chalcopyrite In₀.₅Ga₀.₅P / WC (remark: doubtful: it includes the strain energy of another functional's geometry) / energy per atom referenced to the P4̄m2 structure -11.46 meV/atom
ordered Hf₀.₅Zr₀.₅O₂ (P2₁/c, no. 14) / PET-MAD-S 1.6 (machine-learned potential) / energy per atom referenced to the P4̄m2 structure 17.58 meV/atom
CuPt-ordered Ga₀.₅Al₀.₅As / r2SCAN / energy per atom referenced to the P4̄m2 structure -1.18 meV/atom
MgCdS2 (R3m) / r2SCANh (remark: doubtful: it includes the strain energy of another functional's geometry) / energy per atom referenced to the P4̄m2 structure 3.30 meV/atom
BeZnTe₂ (Pmn2₁, no. 31) / r2SCAN+D4 (remark: doubtful: it includes the strain energy of another functional's geometry) / energy per atom referenced to the P4̄m2 structure -4.91 meV/atom
ordered In₀.₅Al₀.₅Sb (R3m, no. 160) / PBEsol+D3 (remark: doubtful: it includes the strain energy of another functional's geometry) / energy per atom referenced to the P4̄m2 structure 6.17 meV/atom
chalcopyrite AgAlSe₂ / HSE06 (remark: doubtful: it includes the strain energy of another functional's geometry) / energy per atom referenced to the P4̄m2 structure -36.31 meV/atom
ordered CdS₀.₅Se₀.₅ (P3m1, no. 156) / optB86b-vdW / energy per atom referenced to the P4̄m2 structure 2.71 meV/atom